With r2SCAN+rVV10, we obtain for a free-standing ZrO₂ slab (parent phase: monoclinic P21/c, orientation: (1̄11), cation layers: 6) (clean surfaces, 2 Al substituting for Zr and 1 O vacancy per 44 Å² cell, dopants in the subsurface (second) cation layer) (remark: not checked against measurements) a solution energy (taking up corundum and giving off monoclinic ZrO2) of 1.104 eV per Al and a change on doping in the vacuum-level step (face near the dopants minus far face) of -0.20 eV.
With LDA on r2SCAN+rVV10 geometries, we obtain for a free-standing (-111) film of 6 cation layers cut from monoclinic (P21/c) HfO2 (bare, doped with 2 Al for Hf and 1 O vacancy per 44 Å² cell, dopants in the second cation layer) (remark: not checked against measurements) a solution energy (taking up corundum and giving off monoclinic HfO2) of 1.170 eV per Al and a change on doping in the vacuum-level step (face near the dopants minus far face) of -0.27 eV.